Within WC, ordered Cs0.4Li0.6At (C2/m) (remark: doubtful: it includes the strain energy of another functional's geometry) is found to have a formation energy of -1.30 eV atom⁻¹.

Within rVV10, Ta2Pd (P4/nmm) is found to have a formation energy of -0.24 eV atom⁻¹.

Within r2SCAN+rVV10, Pb2SnNiSr (I4mm) (remark: doubtful: it includes the strain energy of another functional's geometry) is found to have a formation energy of -0.35 eV atom⁻¹.

Within DFT-LDA, ordered Bi2S2.5Se0.5 (C2/m) (remark: doubtful: it includes the strain energy of another functional's geometry) is found to have a formation energy of -0.34 eV atom⁻¹.

Within DFT (PBEsol), ordered Zn0.5Cd0.5SnAs2 (P1) is found to have a formation energy of -0.11 eV atom⁻¹.

Within HSE06 hybrid DFT, NbTa5 (R-3m) is found to have a formation energy of 0.06 eV atom⁻¹.

Within DFT (PBEsol), Nb2PbBa2O8 (R-3m) is found to have a formation energy of -2.65 eV atom⁻¹.

Sc2BiSe (R-3m) was studied in PET-MAD-S 1.6 (machine-learned potential), where its formation energy equals -1.31 eV atom⁻¹.

wurtzite AlP was studied in r2SCAN meta-GGA, where its formation energy equals -0.74 eV atom⁻¹. When AlP (F-43m) is measured, the formation enthalpy is -39.8 kcal/mol (298 K).

BaSr2LaRuZnO8 (Amm2) was studied in r2SCAN meta-GGA, where its formation energy equals -2.60 eV atom⁻¹.

Within r2SCAN+SOC, RuZr6Si2 (P-62m) is found to have a formation energy of -0.61 eV atom⁻¹.

GaIn2BiS6 (P2_1/m) was studied in r2SCAN meta-GGA, where its formation energy equals -0.73 eV atom⁻¹.

Ca6Sc2N2BiSb3 (C2) was studied in DFT (PBEsol), where its formation energy equals -1.21 eV atom⁻¹.

Within PET-MAD-S 1.6 (machine-learned potential), Sn2Ru (I4/mcm) is found to have a formation energy of -0.09 eV atom⁻¹.

Al6Zn2Rh (P-62m) was studied in MACE-MPA-0 (machine-learned potential), where its formation energy equals -0.26 eV atom⁻¹.

BiZrSc (P4/nmm) was studied in DFT (PBEsol), where its formation energy equals -0.56 eV atom⁻¹.

Within r2SCAN meta-GGA, ordered BaMo0.5W2.5Se3 (Pm) is found to have a formation energy of -0.76 eV atom⁻¹.

ordered ScInTe1.75Se0.25 (R3m) was studied in MACE-MPA-0 (machine-learned potential), where its formation energy equals -0.91 eV atom⁻¹.

Within SOGGA, Al8NiTa2Nb (Fmmm) (remark: doubtful: it includes the strain energy of another functional's geometry) is found to have a formation energy of -0.22 eV atom⁻¹.

Zn2CdSTe2 (I-4m2) was studied in HSE06 hybrid DFT, where its formation energy equals -0.65 eV atom⁻¹.

Within PET-OMAD-S (machine-learned potential), Al6SbPAs4 (Cm) is found to have a formation energy of -0.38 eV atom⁻¹.

Within PET-MAD-S 1.6+D3(BJ) (machine-learned potential), Cu2SiS3 (Cmc2_1) is found to have a formation energy of -0.61 eV atom⁻¹.

Ti2MoP2 (P4/mbm) was studied in r2SCAN-L, where its formation energy equals -0.93 eV atom⁻¹.

Within r2SCAN meta-GGA, GaAuTe2 (I-42d) is found to have a formation energy of -0.27 eV atom⁻¹.